Compound	Space group	Method	Hole mass (harmonic mean over directions) [m_e]
Hg2Zn3S4Se	I-4m2	r2SCAN	0.257